When Ti₂MoAl₈Ni [P3m1] is calculated with DFT (PBEsol), the mean density of states in a window of roughly ±0.4 eV centred on E_F is 0.593 states/eV per atom.
We ran HSEsol on L12 VCo₃ and found that its mean density of states in a window of roughly ±0.4 eV centred on E_F is 0.363 states/eV per atom.